Computed values

At the DFT (r2SCAN) level, cubic Ca₂AuAs in Fm3̄m (+3% biaxial strain in the (110) plane) shows an atomic volume of 24.5 Å3/atom.
At the rigid-ion Morse (force field) level, cubic MgZnAl₄O₈ in F4̄3m (at 20 GPa) shows an atomic volume of 8.7 Å3/atom.
At the CHGNet 0.3.0 (machine-learned potential) level, monoclinic ordered Ge₀.₂₅Si₀.₇₅ in P2/m shows an atomic volume of 21.3 Å3/atom.
According to revTPSS, orthorhombic Nb₃Ru₂Al₃ in Pmm2 has an atomic volume of 15.6 Å3/atom.